Calculated properties

Calculations on an In atom (bonded to 4 O; to 5 O without the defect; 2.40 Å from the defect) at an O vacancy holding one H (charge +1; as H on metal; the missing O was bonded to 2 In and 2 Zn; nearest metals Zn at 1.9 Å, In at 2.0 Å, Zn at 2.3 Å, In at 2.4 Å and Ga at 3.4 Å) in amorphous InGaZnO4 (cooled at 3 K/ps) with r²SCAN (remark: not checked against measurements; a learned potential made the glass; without the cell's charged background, about 0.2 eV higher per unit of positive charge; with the core hole its sign may differ) yield an In 1s binding energy shift in the initial-state approximation, relative to the In mean in the pristine film of 0.59 eV and an initial-state ΔBE(In 1s) vs. the same atom without the defect of 0.62 eV. Calculations on an In atom (bonded to 5 O; 3.81 Å from the defect) at an O vacancy (charge +2; the missing O was bonded to 3 In and 1 Zn; nearest metals In at 2.2 Å, In at 2.3 Å, Zn at 2.7 Å, In at 2.7 Å and In at 3.4 Å) in amorphous In-Zn oxide (In:Zn = 5:1) with r²SCAN (remark: not checked against measurements; a learned potential made the glass; without the cell's charged background, about 0.2 eV higher per unit of positive charge; with the core hole its sign may differ) yield an In 1s binding energy shift in the initial-state approximation, relative to the In mean in the pristine film of -0.21 eV and an initial-state ΔBE(In 1s) vs. the same atom without the defect of -0.10 eV. With r²SCAN, we obtain for an In atom (with a share of the trapped electrons; neighbours O at 2.20, 2.22, 2.30, 2.41 and 2.42 Å; nearest metal In at 2.84 Å; 1.85 Å from the defect) at an O vacancy with one H 2.1 Å away (charge -1; as H on metal; the missing O was bonded to 3 In; the metals nearest to the vacant site are In at 1.6 Å, In at 1.8 Å, In at 2.1 Å, In at 3.6 Å and In at 3.8 Å) in In<sub>2</sub>O<sub>3</sub> in the amorphous phase (remark: not checked against measurements; a learned potential made the glass; it may ionize in a larger cell; metals trap two of the electrons, and in HSE06 such forms are almost never as stable as charge +1; without the cell's charged background, about 0.2 eV higher per unit of positive charge; with the core hole its sign may differ) an In 1s binding energy shift in the initial-state approximation, relative to the In mean in the pristine film of 0.35 eV and an initial-state ΔBE(In 1s) vs. the same atom without the defect of 0.34 eV. With r²SCAN, we obtain for an In atom (bonded to 5 O; to 6 O without the defect; 3.09 Å from the defect) at interstitial H (charge -1; as a hydroxyl; nearest metals Ga at 2.3 Å, Ga at 2.5 Å, In at 2.6 Å, In at 3.1 Å and In at 3.2 Å) in a-InGaZnO (In:Ga:Zn = 3:2:1) (remark: not checked against measurements; a learned potential made the glass; metals trap two of the electrons, and in HSE06 such forms are almost never as stable as charge +1; includes a lasting rearrangement of the glass; without the cell's charged background, about 0.2 eV higher per unit of positive charge; with the core hole its sign may differ) an In 1s binding energy shift in the initial-state approximation, relative to the In mean in the pristine film of 0.08 eV and an initial-state ΔBE(In 1s) vs. the same atom without the defect of -0.14 eV. With r²SCAN, we obtain for an In atom (bonded to 5 O and 1 H; to 6 O without the defect; 2.25 Å from the defect) at an O vacancy holding one H (charge +1; as H on metal; the missing O was bonded to 2 In and 2 Zn; nearest metals Zn at 2.0 Å, In at 2.3 Å, In at 2.3 Å, Zn at 3.0 Å and Zn at 3.1 Å) in a-InGaZnO (In:Ga:Zn = 2:1:3) (remark: not checked against measurements; a learned potential made the glass; without the cell's charged background, about 0.2 eV higher per unit of positive charge; with the core hole its sign may differ) an In 1s binding energy shift in the initial-state approximation, relative to the In mean in the pristine film of 0.09 eV and an initial-state ΔBE(In 1s) vs. the same atom without the defect of 0.46 eV. Calculations on an In atom (bonded to 5 O; 3.21 Å from the defect) at interstitial H (charge -1; as H on metal; nearest metals In at 1.8 Å, In at 1.9 Å, In at 2.9 Å, In at 3.2 Å and In at 3.3 Å) in indium gallium oxide (amorphous, 3 In per 1 Ga) with r²SCAN (remark: not checked against measurements; a learned potential made the glass; usually not the lowest form at this charge; without the cell's charged background, about 0.2 eV higher per unit of positive charge; with the core hole its sign may differ) yield an In 1s binding energy shift in the initial-state approximation, relative to the In mean in the pristine film of -0.33 eV and an initial-state ΔBE(In 1s) vs. the same atom without the defect of -0.01 eV. With r²SCAN, we obtain for an In atom (bonded to 5 O; 3.76 Å from the defect) at an O vacancy holding two H (charge +2; as one H on metal and a hydroxyl; the missing O was bonded to 4 In; nearest metals In at 1.9 Å, In at 2.4 Å, In at 2.5 Å, In at 2.9 Å and Zn at 3.5 Å) in indium zinc oxide (amorphous, 2 In per 1 Zn) (remark: not checked against measurements; a learned potential made the glass; without the cell's charged background, about 0.2 eV higher per unit of positive charge; with the core hole its sign may differ) an In 1s binding energy shift in the initial-state approximation, relative to the In mean in the pristine film of 0.35 eV and an initial-state ΔBE(In 1s) vs. the same atom without the defect of -0.01 eV. Calculations on an In atom (with a share of the trapped electrons; neighbours O at 2.12, 2.21 and 2.28 Å; nearest metal In at 3.28 Å; 3.05 Å from the defect) at an O vacancy holding one H (charge -1; as H on metal; the missing O was bonded to 2 In and 1 Ga; nearest metals Ga at 1.9 Å, In at 2.2 Å, In at 2.3 Å, In at 3.0 Å and In at 3.6 Å) in amorphous In-Ga oxide (In:Ga = 2:1) with r²SCAN (remark: not checked against measurements; a learned potential made the glass; it may ionize in a larger cell; metals trap two of the electrons, and in HSE06 such forms are almost never as stable as charge +1; includes a lasting rearrangement of the glass; without the cell's charged background, about 0.2 eV higher per unit of positive charge; with the core hole its sign may differ) yield an In 1s binding energy shift in the initial-state approximation, relative to the In mean in the pristine film of 0.12 eV and an initial-state ΔBE(In 1s) vs. the same atom without the defect of 0.08 eV. Calculations on an In atom (bonded to 6 O; 3.21 Å from the defect) at interstitial H (charge -1; as a hydroxyl; nearest metals Ga at 2.4 Å, Ga at 2.5 Å, Ga at 2.8 Å, In at 2.9 Å and In at 3.2 Å) in amorphous In-Ga oxide (In:Ga = 1:2) with r²SCAN (remark: not checked against measurements; a learned potential made the glass; metals trap two of the electrons, and in HSE06 such forms are almost never as stable as charge +1; includes a lasting rearrangement of the glass; without the cell's charged background, about 0.2 eV higher per unit of positive charge; with the core hole its sign may differ) yield an In 1s binding energy shift in the initial-state approximation, relative to the In mean in the pristine film of -0.25 eV and an initial-state ΔBE(In 1s) vs. the same atom without the defect of -0.07 eV. Calculations on an In atom (bonded to 5 O and 1 H; to 5 O without the defect; 2.40 Å from the defect) at an O vacancy holding one H (charge -1; as H on metal; the missing O was bonded to 4 In; nearest metals In at 2.1 Å, In at 2.1 Å, In at 2.5 Å, In at 2.6 Å and In at 2.8 Å) in a-InGaZnO (In:Ga:Zn = 3:1:1) with r²SCAN (remark: not checked against measurements; a learned potential made the glass; it may ionize in a larger cell; metals trap two of the electrons, and in HSE06 such forms are almost never as stable as charge +1; without the cell's charged background, about 0.2 eV higher per unit of positive charge; with the core hole its sign may differ) yield an In 1s binding energy shift in the initial-state approximation, relative to the In mean in the pristine film of -0.41 eV and an initial-state ΔBE(In 1s) vs. the same atom without the defect of 0.03 eV. Calculations on an In atom (bonded to 4 O; to 5 O without the defect; 2.60 Å from the defect) at an O vacancy (charge +2; the missing O was bonded to 1 In and 3 Zn; nearest metals Zn at 2.2 Å, Zn at 2.2 Å, In at 2.6 Å, Zn at 2.6 Å and Zn at 3.5 Å) in indium zinc oxide (amorphous, 1 In per 3 Zn) with r²SCAN (remark: not checked against measurements; a learned potential made the glass; without the cell's charged background, about 0.2 eV higher per unit of positive charge; with the core hole its sign may differ) yield an In 1s binding energy shift in the initial-state approximation, relative to the In mean in the pristine film of 0.51 eV and an initial-state ΔBE(In 1s) vs. the same atom without the defect of 0.33 eV. Calculations on an In atom (bonded to 6 O; to 5 O without the defect; 3.91 Å from the defect) at an O vacancy (charge +2; the missing O was bonded to 1 In and 2 Ga; nearest metals Ga at 1.8 Å, In at 1.9 Å, Ga at 2.9 Å, Ga at 3.2 Å and In at 3.7 Å) in indium gallium oxide (amorphous, 1 In per 1 Ga) with r²SCAN (remark: not checked against measurements; a learned potential made the glass; without the cell's charged background, about 0.2 eV higher per unit of positive charge; with the core hole its sign may differ) yield an In 1s binding energy shift in the initial-state approximation, relative to the In mean in the pristine film of 0.09 eV and an initial-state ΔBE(In 1s) vs. the same atom without the defect of -0.32 eV. With r²SCAN, we obtain for an In atom (bonded to 6 O; to 5 O without the defect; 3.75 Å from the defect) at interstitial H (charge -1; as H on metal; nearest metals Zn at 1.7 Å, Zn at 1.7 Å, In at 3.2 Å, In at 3.2 Å and Zn at 3.5 Å) in a-InGaZnO (In:Ga:Zn = 2:1:2) (remark: not checked against measurements; a learned potential made the glass; usually not the lowest form at this charge; without the cell's charged background, about 0.2 eV higher per unit of positive charge; with the core hole its sign may differ) an In 1s binding energy shift in the initial-state approximation, relative to the In mean in the pristine film of 0.07 eV and an initial-state ΔBE(In 1s) vs. the same atom without the defect of -0.04 eV. Calculations on an In atom (bonded to 6 O; 3.26 Å from the defect) at interstitial H (charge +1; as a hydroxyl; nearest metals In at 2.6 Å, In at 2.6 Å, Zn at 2.7 Å, In at 2.8 Å and In at 3.3 Å) in a-InGaZnO (In:Ga:Zn = 10:1:1) with r²SCAN (remark: not checked against measurements; a learned potential made the glass; without the cell's charged background, about 0.2 eV higher per unit of positive charge; with the core hole its sign may differ) yield an In 1s binding energy shift in the initial-state approximation, relative to the In mean in the pristine film of -0.27 eV and an initial-state ΔBE(In 1s) vs. the same atom without the defect of 0.17 eV.